| crystal | symmetry | system | theory | remark | result |
|---|---|---|---|---|---|
| disilicon dinitride oxide (Si2N2O) | Cmc21, #36 | Co replacing Si (Co_Si), charge -2, spin 3/2, about C1 symmetry, nucleus: N with 2 Si at 1.64 to 1.65 Å and 1 Co at 1.95 Å, 1.95 Å from the atom with the most spin | DD-PBE0 on HSE06 geometries | - | isotropic part of the nitrogen-14 hyperfine tensor 3.52 MHz; dipolar hyperfine coupling T of ¹⁴N (A∥ = A_iso + 2T) 0.77 MHz; CQ(¹⁴N) 1.15 MHz; ∫(ρ↑ − ρ↓) dV over the atom's Voronoi cell 0.047 electrons |
| gas-phase dissociation CrCp(CO)2(NO)⁺ → CrCp(CO)(NO)⁺ + CO | - | - | ωB97M-V//ωB97X-D3(BJ) | not checked against measurements; far from the other functionals; the double hybrid and the other functionals disagree; spin-contaminated; a ground state's spin is unsure | ΔE of dissociation at 0 K 1.24 eV |
| elementary step N2H4* → NH2NH* + H* on PF3-covered Mo(110) with 3.6 preadsorbed PF3 per nm² | - | supercell area of 1.12 nm² | optB88-vdW//rev-vdW-DF2 | not checked against measurements | ΔEr (each adsorbed species calculated separately) -0.97 eV |
| baddeleyite-type hafnia | - | Ba–F complex (Ba_Hf–F_i), most stable geometry for each charge state | r2SCAN | not checked against measurements | relaxation volume in charge state -1 with the Fermi level at the valence band maximum 18.9 Å3; relaxation volume in charge state -1 with the Fermi level at the conduction band minimum 18.1 Å3; change in formation energy per unit tensile biaxial strain in the (001) plane for charge state -1 with the Fermi level at the valence band maximum -463 meV/%; ∂E_form/∂ε for [100] uniaxial loading with free lateral relaxation, tensile strain positive, charge -1, Fermi energy at the VBM -123 meV/% |
| vanadium carbide (VC) | Fm-3m, #225 | cleavage fracture on (110) planes, both surfaces V–C terminated, initial interplanar distance 1.47 Å at the cleavage plane | r2SCAN | not checked against measurements; r2SCAN probably overstates the clean faces' magnetism; the slab has begun to turn into another phase | relaxed W_sep (1×1 cell, total for the two surfaces) 6.45 J/m^2; unrelaxed work of separation (both surfaces combined) 7.46 J/m^2; unrelaxed work of separation per bond broken 1.41 eV |
| surface-hydroxylated (0001) α-Al2O3 (areal density of bridging OH = 15.3 nm⁻²) | - | C atom (bonded to 3 H and C; one of 8 alike) of intact adsorbed Ti(OiPr)4, adsorbed at an areal density of 0.73/nm² | HSE06 ΔSCF on r2SCAN+rVV10 geometries | not checked against measurements | core-level C 1s binding-energy shift (relative to C bonded to 3 H and C in gaseous Ti(OiPr)4) -0.74 eV |
| tungsten disulfide (WS2) | - | recoil event initiated on the tungsten sublattice, 2H polytype (6 S neighbours), 150-atom box at 0 K on the r2SCAN+rVV10 lattice, knock-on velocity parallel to [1 -0.71 -0.29 -0.73], 24° from head-on at a bonded neighbour, clearing the S atom 2.2 Å ahead by 1.0 Å | r2SCAN molecular dynamics | - | maximum excursion d_max of the primary knock-on atom (PKA) following a recoil of 6.91 eV 0.89 Å; maximum excursion d_max of the primary knock-on atom (PKA) following a recoil of 11.9 eV 1.55 Å; maximum excursion d_max of the primary knock-on atom (PKA) following a recoil of 17.2 eV 2.86 Å; maximum excursion d_max of the primary knock-on atom (PKA) following a recoil of 18.8 eV 3.38 Å; maximum excursion d_max of the primary knock-on atom (PKA) following a recoil of 20.6 eV 3.62 Å |
| SiH2I2/Si-terminated NiSi2(111) with an Cl precoverage of 8.7 nm⁻² | - | supercell area of 1.15 nm² | rev-vdW-DF2 | the surface itself rearranges | longest intra-adsorbate I-Si bond length 2.46 Å; longest intra-adsorbate Si-H bond length 1.49 Å |
| transition state 1 of aqueous Ge-Si bond cleavage in Ge(OH)3-SiH3, modelling SiGe, by OH⁻ as the attacking anion with N(CH3)4⁺ as the cation | - | 3 further explicit waters, etchant at 1 mol/L, its parts already together, associative path; at this point: Ge-O forms | ωB97M-V/SMD//B3LYP-D4 | - | Wiberg bond index (WBI) for the Ge-Si bond to the departing group 0.90; net atomic charge of the germanium centre from intrinsic atomic orbitals 1.31 e; intrinsic atomic orbital (IAO) charge of the departing silicon 0.39 e; bond order (Wiberg) of the nascent Ge–O bond 0.16 |
| a-InGaZnO4 surface at a coverage of 6.9 OH/nm² | - | band of the rock of CH3 bonded to C (mixed with the C-C stretch of CH3 bonded to C; the lower in wavenumber of 2 such; one mode per cell) at the reacting site before the step O-SiH2(NEt2)* + H2O → O-SiH2(OH)* + HNEt2 (earlier: SiH2(NEt2)2 binds at O-H and loses NEt2 as HNEt2), 1.2 nm² surface cell | r2SCAN+rVV10 | one small patch, and a learned potential made the glass | band composition (share of the assigned motion) 53 % |
| C-substituted BAs (F-43m, As-site dopant fraction 3.12%, dopant concentration 1.1×10²¹ cm⁻³) | - | periodic neutral impurities, r2SCAN lattice of the undoped host, spin-orbit coupling neglected | r2SCAN | not checked against measurements | root-mean-square matrix element for hole scattering by dopants, multiplied by the cell volume, at wavevector transfer 0.66 Å⁻¹ and 0.48 eV from the band edge 38 eV Å³ |
| Zr-substituted perovskite PbTiO3 (2 Zr on Ti sites per 8 formula units) | - | single SQS cell, stress σ = 0, SG P4mm, pseudocubic setting with a ≤ b ≤ c | PBEsol | the same calculation in r2SCAN+rVV10 missed its lab check; functionals give different forms of the perovskite cell; the cell is polar, so this may be a frozen ferroelectric's response | polar soft-mode frequency ωSM along a 74 cm⁻¹; polar soft-mode frequency ωSM along b 74 cm⁻¹; frequency of the c-polarised soft phonon 145 cm⁻¹; soft-mode dielectric strength normalised to the sum over all polar phonons (E ∥ a) 0.61; b-axis soft-mode contribution normalized to the b-axis ionic dielectric constant 0.61; fractional soft-mode contribution to ε_ion along c 0.16 |
| low quartz (silica) | - | Ge–Na complex (Ge_Si–Na_i), spin-polarized, total moment 1 μB at charge state 0 and 0 μB at charge state -1, not the lowest-energy structure but a metastable one at charge state -1 | HISS | one charge is never the lowest (negative U); such barriers missed their lab check, and real ones can be far lower | classical electron capture barrier at charge 0 from the configuration coordinate diagram 0.08 eV; Marcus barrier for conduction-band electron capture by the 0 charge state 0.07 eV; Eb (Marcus), hole capture, q = -1 2.31 eV |
| (2×1)-reconstructed Ge(100) carrying one Cl on every dimer atom | - | etch step (*Ge)GeCl3 + Br(g) → *Ge• + GeBrCl3(g) (Br• breaking the last Ge-Ge back bond; once the site has reacted with 2 Cl2), 1.28 nm² supercell | rev-vdW-DF2//r2SCAN+rVV10 | r2SCAN+rVV10 missed its lab check on barriers; includes the strain of a crowded layer; semilocal DFT tends to lower or remove radicals' barriers | barrier height measured from the adsorbed state 0.30 eV; reverse reaction barrier with the products still adsorbed 2.92 eV |
| gallium nitride (GaN) | - | Sc–N complex (Sc_Ga–N_i), most stable geometry for each charge state | r2SCAN | not checked against measurements | relaxation volume in charge state -1 with the Fermi level at the valence band maximum 16.5 Å3; relaxation volume in charge state -1 with the Fermi level at the conduction band minimum 10.8 Å3; change in formation energy per unit tensile biaxial strain in the (001) plane for charge state -1 with the Fermi level at the valence band maximum -381 meV/%; strain derivative of the defect formation energy for uniaxial stress along [100] (tensile strain positive), charge state -1, EF at the VBM, minimum over defect orientations -199 meV/%; max. dE_f/dε over orientations (uniaxial stress ∥ [100], tensile ε > 0, q = -1, EF = E_VBM) -73 meV/% |
| titanium trialuminide (TiAl3) | I4/mmm, #139 | one Ar atom captured by the Al monovacancy, most stable of the nonequivalent Al vacancy sites | r2SCAN | not checked against measurements; the lowest interstitial has a host atom off its site, which may take a high barrier to reach; in the undisturbed crystal it would dissolve less, bind to vacancies much more strongly and perhaps move faster | log₁₀ cv for 50% Ar trapping at 100 °C (cv in vacancies per host atom) -62.7; log₁₀ cv for 50% Ar trapping at 400 °C (cv in vacancies per host atom) -34.7; log₁₀ cv for 50% Ar trapping at 800 °C (cv in vacancies per host atom) -21.7 |
| surface reaction CH3CH(CH3)NCHCH_ads → CH3CH(CH2)NCHCH_ads + H_ads on NiSi(010) terminated by both Ni and Si atoms (axis convention b < a < c) | - | - | rev-vdW-DF2 | not checked against measurements | ΔEr (each adsorbed species calculated separately) -0.49 eV |
| single interstitial Mo atom in a-Sc2O3 | - | defect charge +4, EF at mid-gap, mean over cells (lowest-energy site in each) | DD-PBE0 on r2SCAN geometries | not checked against measurements; a learned potential made the glass | solution energy with a gas-phase Mo atom as reference -6.54 eV |
| Sb-substituted CdTe (F-43m, 3.12% Sb occupancy on the Te site, 4.5×10²⁰ cm⁻³) | - | periodic dopants (q = 0), undoped r2SCAN+rVV10 cell | r2SCAN | the same calculation in HSE06 missed its lab check | Δm*_opt/m*_opt due to SOC (undoped host, rigid bands, same p) 8 % |
| SrTiO3-based perovskite alloy with 1 Ca on the Sr sublattice and 1 Zr on the Ti sublattice per 8 formula units | - | stress-free P1 structure, one SQS configuration | DD-PBE0 on r2SCAN+rVV10 geometries | not checked against measurements | calculated E_gap 3.8 eV |
| pristine (110) face of RuAl | - | ordered monolayer of the carboxylic acid C12H24O3 (R-COOH → RCOO* + ½ H2, R = 11-hydroxyundecyl), packing density 5.32 molecules/nm², 2 per supercell | BEEF-vdW on rev-vdW-DF2 geometries | this kind of calculation missed its lab check; r2SCAN+rVV10's magnetism here may be an artefact; such changes were mostly too negative | work-function modification Δϕ due to the coating -0.66 eV |
| the reaction RuOF4* → RuOF3* + F* on Ru(0001) precovered with 9.8 O per nm² | - | 1.02 nm² cell | harmonic transition-state theory on optB88-vdW//rev-vdW-DF2 | the same calculation in rev-vdW-DF2 missed its lab check on clean surfaces' barriers; the layer rearranges into a higher form than its reference, and a lower one may exist; the barrier may be too high, as the path starts above the reactants' lowest state; the path may rise further; only an estimate, as no saddle converged; may be too fast, as any rise to the separated fragments isn't counted | log10 kf(200 °C) in s⁻¹ 5.8; log10 kf(300 °C) in s⁻¹ 7.0; log10 kf(400 °C) in s⁻¹ 7.9 |
| Si dangling bond with two Si and one O back bonds near the Si(001)/HfSiO4 interface | - | 0.7 Å into the Si from interface 1, the upper (001) face of Si against HfSiO4, total charge 0, reaction: among the atoms of Si• + HCl, a step that breaks O-Hf and O-H and forms Si-H and Si-Cl | RPBE | one path at one site in one model; not checked against measurements | formation energy of the final state from the neutral dangling bond and gas-phase HCl 0.63 eV |
| amorphous In2O3 | - | O atom (bonded to 4 In at 2.09 to 2.25 Å), defect-free, quenched sample 5 | HSE06 on r2SCAN geometries | such values missed their lab check; a learned potential made the glass | electric quadrupole coupling constant C_Q of the O-17 nucleus 3.37 MHz |
| reaction Ir(cod)(Cp)* → Ir(cyclo[CCH2CH2CHCHCH2CH2CH])(Cp)* + H* on Ir(211) precovered with 5.5 H per nm² | - | 1.82 nm² cell, cod: 1,5-cyclooctadiene | optB88-vdW//rev-vdW-DF2 | the same calculation in rev-vdW-DF2 missed its lab check on clean surfaces' barriers; the barrier may be far too high, as the path may not begin at the reactant's lowest pose | energy of the activated complex relative to the reactant in the gas phase -1.73 eV; ΔETS relative to the clean surface (gas-phase reference for both) 1.10 eV |
| gaseous TiH2Cl2 | - | name: dichlorodihydridotitanium | binary-encounter-Bethe (BEB) theory on G0W0 levels//ωB97X-D3(BJ) | not checked against measurements | total electron impact ionisation cross-section at 12 eV 0.0128 Å²; total electron impact ionisation cross-section at 15 eV 1.48 Å²; total electron impact ionisation cross-section at 20 eV 4.33 Å²; total electron impact ionisation cross-section at 30 eV 7.90 Å²; total electron impact ionisation cross-section at 50 eV 10.6 Å²; total electron impact ionisation cross-section at 70 eV 11.1 Å² |
| HfSiO4 | I41/amd | Y on Hf's site next to a vacancy of O, charge 0, spin 1/2, about Cs symmetry, nucleus: Hf with 8 O at 2.09 to 2.27 Å, 3.64 Å from the atom with the most spin | PBEsol on HSE06 geometries | this charge is never the stable one | ∫(ρ↑ − ρ↓) dV over the atom's Voronoi cell 0.011 electrons |
| individual Mg atom on the (111) surface of Al | - | - | RPBE | the same calculation in r2SCAN+rVV10 missed its lab check on metal adatoms | ΔE_ads from the free atom (negative = exothermic) -0.816 eV |
| lithium niobate (LiNbO3) | R3c, #161 | LiNbO3 structure, (11-20) biaxial tension, equal in-plane strains, zero out-of-plane normal stress | r2SCAN | not checked against measurements; in r2SCAN an instability sets in before the peak | biaxial σ_ideal (true stress, first peak) 13.5 GPa; engineering strain at the ideal biaxial strength 13.3 %; ideal strength normalized by the biaxial modulus 0.053 |
| gaseous Ni(CO)2(NH3) | - | name: amminedicarbonylnickel | G0W0@ωB97X-D3(BJ)//ωB97X-D3(BJ) | not checked against measurements | binding energy of the occupied level numbered 7 from the HOMO, degenerate sets counted once 14.0 eV; binding energy of the occupied level numbered 8 from the HOMO, degenerate sets counted once 15.0 eV; binding energy of the occupied level numbered 9 from the HOMO, degenerate sets counted once 18.1 eV; binding energy of the occupied level numbered 10 from the HOMO, degenerate sets counted once 18.2 eV; binding energy of the occupied level numbered 11 from the HOMO, degenerate sets counted once 29.2 eV; binding energy of the occupied level numbered 12 from the HOMO, degenerate sets counted once 33.8 eV |
| single N atom inserted into amorphous W36Si14N50 | - | no ZPVE, mean of per-cell values | RPBE on rescaled r2SCAN geometries | not checked against measurements; an unconverged hop may be higher; one hop may have a higher saddle; leaves out a cell with no converged saddle; exchange with the host's own atoms wasn't searched, and may be easier; for H in metallic glasses such barriers are mostly above the measured ones; a learned potential made the glass | energy barrier to permeation per permeating atom measured from gas-phase N2 2.13 eV; activation energy of the diffusion coefficient 3.16 eV |
| amorphous In-Ga-Zn oxide (In:Ga:Zn = 5:1:3) | - | Ga atom (bonded to 4 O; 3.51 Å from the defect) at an O vacancy (charge 0; the missing O was bonded to 2 In and 2 Zn; nearest metals Zn at 1.6 Å, Zn at 1.7 Å, In at 2.0 Å, In at 2.3 Å and Ga at 3.3 Å) | HSE06 on r2SCAN geometries | such values missed their lab check; a learned potential made the glass; the structure isn't a minimum in HSE06 | gallium-71 quadrupolar coupling C_Q -9.0 MHz |